Simulation summary

Formula & Space group & Functional & Formation energy per atom [eV/atom] \\
\hline
Ba5Au6P6 & P-31m & r²SCAN & -0.89 \\
S3O4Cl6 & C2 & r2SCAN+D4 & -0.56 \\
CaPdCl4 & P-421m & r2SCAN+rVV10 & -1.67 \\
SrCrHO2 & P4/mmm & r²SCAN & -2.14 \\